Computed values

- low-density a-InGaZnO₄ model with ρ = 5.24 g·cm⁻³, O atom (bonded to 1 In and 2 Zn; 3.09 Å from the defect) at an O vacancy holding one H (charge -1; as H on metal; the missing O was bonded to 2 Ga and 1 Zn; nearest metals Ga at 1.8 Å, Zn at 2.0 Å, Ga at 2.8 Å, Zn at 3.1 Å and Zn at 3.6 Å): r2SCAN (remark: such values missed their lab check; a learned potential made the glass; it may ionize in a larger cell; metals trap two of the electrons, and in HSE06 such forms are almost never as stable as charge +1) quadrupole coupling C_Q of ¹⁷O 3.95 MHz, field-gradient asymmetry η 0.86